According to rev-vdW-DF2, beta-MoCl3 (remark: open d shells are described poorly without a U) has an energy of a C2/m structure above this one of 0.001 eV/atom.